Simulation summary

r²SCAN run on 4H-SiC, Mg-Mg pair (Mg(Si)–Mg(Si)), 4H, q = -1, point group C1 (approximately Cs) (remark: the ground state's spin is unsure) finished: interatomic distance d_Mg–C from the defect Mg, averaged over 4 adjacent C atoms = 2.087 angstrom, total spin magnetic moment = 3 Bohr magnetons